At the r2SCAN+rVV10 level, intact In–O bond near the amorphous Al2O3/amorphous In3GaZn2O8 interface (3.3 Å into the amorphous In3GaZn2O8 from interface 2, total charge 0, reaction: among the atoms of In-O + HF, a step that breaks Zn-O and O-H and forms Zn-O, Zn-O and O-H) (remark: one path at one site in one model; not checked against measurements) shows a reaction energy (final less initial state) of -0.34 eV. According to HSE06 hybrid DFT, a regular Al-O bond near the interface of Al2O3 on cation-terminated In0.5Ga0.5As(001) (1.3 Å into the amorphous Al2O3 from interface 1, the upper cation-terminated (001) face of In0.5Ga0.5As against Al2O3, total charge 0, reaction: among the atoms of Al-O + H2, a step that breaks Ga-O, O-Al, O-Al and H-H and forms Ga-H, In-O and O-H) (remark: one path at one site in one model; the start differs between HSE06 and r2SCAN; not checked against measurements) has a reaction energy (final less initial state) of 1.23 eV. According to r2SCAN meta-GGA, near-interface Ge dangling bond (back bonds: 2 Ge, 1 O) in GeO2 on Ge(001) (0.9 Å into the Ge from interface 1, total charge 0, reaction: Ge-H + H2O → Ge-OH + H2) (remark: one path at one site in one model; an end point may not be fully relaxed; the path dips below its start; the products have a lower arrangement; not checked against measurements) has a reaction energy (final less initial state) of 0.36 eV. According to r2SCAN+rVV10, O vacancy near the amorphous SiO2/amorphous InGaZnO4 interface (model 2) (1.8 Å into the amorphous SiO2 from interface 1, total charge 0, reaction: Si-Si + NH3 → Si-NH2 + H-Si) (remark: one path at one site in one model; may include a change elsewhere in the stack; not checked against measurements) has a reaction energy (final less initial state) of -2.14 eV. At the r2SCAN meta-GGA level, a dangling bond on a Si atom back-bonded to three Si, near the interface between SiO2 and Si-strained Si0.75Ge0.25(001) (0.8 Å into the Si0.75Ge0.25 from interface 2, total charge -1, reaction: Si-H + H in a bond of the channel → bare Si + H2) (remark: one path at one site in one model; the bonds that change differ from those named; the reactants have a lower arrangement; the products have a lower arrangement; the same calculation in HSE06 missed its lab check) shows a reaction energy (final less initial state) of 0.37 eV. According to r2SCAN+rVV10, regular silicon-silicon bond near the interface of SiO2 on Si(001) (0.2 Å into the amorphous SiO2 from interface 2, total charge 0, reaction: Si-Si + HCl → Si-Cl + H-Si) (remark: one path at one site in one model; an end point may not be fully relaxed; the path dips below its end; not checked against measurements) has a reaction energy (final less initial state) of 1.77 eV. According to HISS, V_O near the SiO2/4H-SiC interface, polar (0001) and (000-1) faces (3.1 Å into the amorphous SiO2 from interface 1, the Si face, (0001), of 4H-SiC against SiO2, total charge 0, reaction: Si-Si + H2O → Si-OH + H-Si) (remark: one path at one site in one model; not checked against measurements) has a reaction energy (final less initial state) of -0.94 eV. At the r2SCAN+rVV10 level, Si DB with N_2O backbonding near the Si4O5N2/Si(001) interface (4.1 Å into the amorphous Si4O5N2 from interface 1, total charge 0, reaction: Si-H + H2O → Si-OH + H2) (remark: one path at one site in one model; an end point may not be fully relaxed; not checked against measurements) shows a reaction energy (final less initial state) of -1.91 eV. At the HSE06 hybrid DFT level, O vacancy near the amorphous HfO2/amorphous InGa3Zn2O8 interface (1.7 Å into the amorphous InGa3Zn2O8 from interface 2, total charge +1, reaction: H in the O vacancy → the vacancy + H on a nearby anion) (remark: one path at one site in one model; not checked against measurements) shows a reaction energy (final less initial state) of -0.35 eV. At the r2SCAN+rVV10 level, O vacancy near the amorphous HfO2/amorphous Al2O3 interface (0.9 Å into the amorphous HfO2 from interface 1, total charge 0, reaction: among the atoms of the O vacancy + H2, a step that breaks Hf-H, Hf-H and Al-H and forms Hf-H, Hf-H and Al-H) (remark: one path at one site in one model; not checked against measurements) shows a reaction energy (final less initial state) of 0.00 eV. At the HISS level, normal O site near the interface of an amorphous HfO2 film on amorphous InGaZnO4 (3.3 Å into the amorphous HfO2 from interface 2, total charge +1, reaction: O-H → H on another O, sought towards the channel's middle) (remark: one path at one site in one model; the reactants have a lower arrangement; the products have a lower arrangement; not checked against measurements) shows a reaction energy (final less initial state) of -0.13 eV. According to r2SCAN+rVV10, a regular In-O bond near the interface of amorphous Al2O3 on amorphous InGaZn4O7 (2.0 Å into the amorphous InGaZn4O7 from interface 2, total charge 0, reaction: among the atoms of In-O + HF, a step that breaks In-O, Zn-F, Zn-O, Zn-O, O-H and Al-O and forms In-F, Zn-O, Zn-O, Zn-F, O-Al, Al-O and O-H) (remark: one path at one site in one model; not checked against measurements) has a reaction energy (final less initial state) of -0.51 eV.